Simulation summary

Task: estimate the ωB97M-V//PBE0-D3(BJ) result for the gas-phase reaction Mo(CO)5(PF3) → Mo(CO)4(PF3) + CO (remark: this method missed its lab check).
Answer: bond dissociation enthalpy at 298 K 158.3 kJ mol⁻¹, Gibbs free energy of reaction at 298 K and 1 bar 116 kJ mol⁻¹, Gibbs free energy of reaction at 500 K and 1 bar 86 kJ mol⁻¹ and Gibbs free energy of reaction at 700 K and 1 bar 56 kJ mol⁻¹

Task: estimate the RPBE//r2SCAN+rVV10 result for the reaction ZrI* + 3 F* → Zr vacancy + ZrF3I(g) at a top Zr atom (originally bonded to already come out onto the surface, 6.4 Å from its site, and has 6 F) on fluorinated (-111) surface of monoclinic ZrO$_{2}$ with 18.0 F atoms per nm² (rebuilt surface, 1.33 nm² simulation cell) (remark: not checked against measurements; the surface has many rebuilt forms, and lower ones may exist; the surface is metastable, as it has a lower form).
Answer: ΔE$_{des}$ of the etch product 0.76 eV

Q: What does HSE06 (partly with r2SCAN force constants) + T-matrix and Boltzmann transport give for a bismuth substitutional on carbon (Bi$_{C}$) in 4H-SiC (4H, hexagonal carbon site, +1 charge state, defect density 1e20 cm⁻³, electron-phonon scattering neglected, relaxation time approximation at 300 K) (remark: the same calculation in r2SCAN missed its lab check on dopants that give free carriers; the defect's scattering is probably a little low; from a small supercell, whose images affect the defect strongly)?
A: The frequency below which phonons carry 50% of the heat is 5.8 THz and the phonon MFP at 50% thermal conductivity accumulation is 100 nm.

Q: What does LAK ΔSCF on r2SCAN geometries give for an O atom (neighbours In at 2.08 Å (which has 4 O), In at 2.10 Å (6 O), In at 2.11 Å (5 O), In at 2.23 Å (6 O); 2.82 Å from the defect) at an O vacancy (charge +2; the missing O was bonded to 4 In; nearest metals In at 2.4 Å, In at 2.6 Å, In at 2.6 Å, In at 2.7 Å and Ga at 3.8 Å) in a-InGaZnO (In:Ga:Zn = 3:2:1) (remark: not checked against measurements; a learned potential made the glass; without the cell's charged background, about 0.2 eV higher per unit of positive charge)?
A: The core-electron binding energy shift ΔCEBE of O 1s from the O mean in the defect-free film is 0.00 eV.

Q: What does r2SCAN+rVV10 give for HF adsorbed on bare Ta(110) (coverage 0.81 per nm², intact) (remark: this method missed its lab check; at best metastable, as a reacted form is lower in r2SCAN+rVV10)?
A: The adsorption energy E$_{ads}$ (negative = exothermic) is -0.42 eV.

Q: What does RPBE//r2SCAN+rVV10 give for the reaction O-H* + HfCpCl3 → O-Hf(C5H5)Cl2* + HCl (HfCpCl3 = trichloro(cyclopentadienyl)hafnium) on O-covered TiN(111) (1 ML O in the sites the next N layer would occupy), 1/3 of the O carrying H (0.93 nm² of surface per supercell) (remark: not checked against measurements; other bonds change too)?
A: The final-state energy with products adsorbed, relative to reactants at infinite separation is 0.86 eV, the ΔE$_{rxn}$ (separated reactants → separated products) is 0.74 eV and the desorption energy of the gaseous by-product is -0.12 eV.

Task: estimate the r2SCAN+rVV10 result for the band of the bend of OH bonded to Mo (one mode per cell) at the reacting site after the step O-MoCl4* + H2O + H2O → O-MoCl3(OH)* + HCl + H2O (earlier: MoCl5 binds at O-H and loses Cl as HCl) on hydroxylated α-cristobalite SiO$_{2}$(101) (single silanols, 4.9 OH/nm²) (computational cell 1.6 nm² in area) (remark: such values missed their lab check in r2SCAN+rVV10; the product may have lower forms).
Answer: harmonic frequency ω 857 cm⁻¹ and harmonic wavenumber with deuterium substituted for hydrogen 629 cm⁻¹

Task: estimate the rev-vdW-DF2//r2SCAN+rVV10 result for the reaction F(g) → F(surface) on bare Al(111) following fluorine adsorption, 3.6 × 10¹⁴ cm⁻² F added (periodic surface cell, 0.83 nm² in area) (remark: r2SCAN+rVV10 missed its lab check; a rebuilt layer, which a real surface needn't reach).
Answer: mean energy of reaction for building up this coverage from zero -5.41 eV

Task: estimate the rev-vdW-DF2 result for the transition state for diffusion of B into the Si-terminated tetragonal MoSi2(112) surface (1.2 B atoms/nm², between its most stable site on the surface and that up to 2.15 Å deep).
Answer: vibrational wavenumber of B in the frozen host (lower of two modes normal to the path) 497 cm⁻¹ and B vibrational frequency (higher of two transverse modes, frozen lattice) 581 cm⁻¹

Task: estimate the ωB97M-V/SMD//B3LYP-D4 with 12 explicit outer waters result for the [Ni(C$_{3}$H$_{4}$N$_{2}$)(H$_{2}$O)$_{5}$]²⁺ complex in water (octahedral, triplet, ligand bound by 1 ring N, protonated at ring N; ligand, in any protonation state: imidazole).
Answer: total outer-water charge (IAO) 0.49 e

Task: estimate the DFT-PBEsol result for an amorphous HfO$_{2}$ layer between (111)-oriented TiN electrodes with an added O coverage of 5.2 nm⁻² (the stack's interface 2) (remark: one small model of the interface; the same calculation in HSE06 failed its lab check on electron barriers).
Answer: p-type SBH, E$_{F}$ − E$_{VBM}$(oxide) 3.35 eV

Task: estimate the transition-state theory with Eckart tunneling on PW6B95-D3(BJ)//ωB97X-D3(BJ) result for the gas-phase abstraction Ru(EtCp)(dmpd) + OH → Ru(cyclo[C(CH2CH2)CHCHCHCH])(dmpd) + H2O (dmpd: 2,4-dimethylpentadienyl) (remark: not checked against measurements; overstated, as the saddle lies below the reactants; the pair may be trapped as a complex).
Answer: base-10 logarithm of the limiting high-pressure rate constant k$_{∞}$ in cm³ molecule⁻¹ s⁻¹ at 100 °C -10.7, base-10 logarithm of the limiting high-pressure rate constant k$_{∞}$ in cm³ molecule⁻¹ s⁻¹ at 200 °C -11.3, base-10 logarithm of the limiting high-pressure rate constant k$_{∞}$ in cm³ molecule⁻¹ s⁻¹ at 300 °C -11.6 and base-10 logarithm of the limiting high-pressure rate constant k$_{∞}$ in cm³ molecule⁻¹ s⁻¹ at 400 °C -11.9

Q: What does DFT-r2SCAN give for rock salt-type Al$_{0.75}$Sc$_{0.25}$N:Gd (2.08% of cations) (σ = 0, single SQS configuration, Al$_{35}$Sc$_{12}$GdN$_{48}$) (remark: not checked against measurements)?
A: The unit-cell dimension a is 4.203 Å.

Q: What does RPBE//r2SCAN+rVV10 give for the reaction PHC(CH3)3* → PH2* + CH2C(CH3)2(g) (β-hydride elimination; the group's β H atom goes to the P atom that bore the alkyl) at the two atoms of one dimer (Ge-PHC(CH3)3 and Ge-H) on otherwise H-covered Si(001)-2×1, with its top layer of Ge (2.36 nm² cell) (remark: not checked against measurements; a lower path may exist)?
A: The forward activation energy is 2.02 eV and the backward barrier from the adsorbed products is 1.74 eV.

Task: estimate the r2SCAN + Boltzmann transport with electron-phonon scattering result for MnP-type WP (lattice constants ordered as b < a < c) (remark: this method missed its lab check on Hall coefficients for a constant mean free path; so anisotropic that a polycrystal's value can lie far from the mean).
Answer: normal Hall coefficient at 295 K (low field along a, negative for n-type conduction) -1.38 ×10⁻¹⁰ m³/C, ordinary low-field Hall coefficient R$_{H}$ for B ∥ b at 295 K (negative for electrons) -4.01 ×10⁻¹⁰ m³/C, weak-field ordinary Hall constant at 295 K for a c-axis field (positive if hole-like) 3.60 ×10⁻¹⁰ m³/C, direction-averaged ordinary low-field Hall coefficient R$_{H}$ at 295 K (negative for electrons) -0.595 ×10⁻¹⁰ m³/C and μ$_{Hall}$ (295 K, e-ph scattering only, from direction-averaged quantities) 1.5 cm² V⁻¹ s⁻¹

Task: estimate the HSE06 on r2SCAN geometries result for an O atom (bonded to 3 In and 1 Zn; 3.23 Å from the defect) at interstitial H (charge +1; as a hydroxyl; nearest metals Zn at 2.3 Å, In at 2.6 Å, In at 2.6 Å, Zn at 2.6 Å and In at 2.9 Å) in a-InZnO (In:Zn = 2:1) (remark: such values missed their lab check; a learned potential made the glass).
Answer: ¹⁷O quadrupole coupling C_Q (eQV_zz/h) -1.49 MHz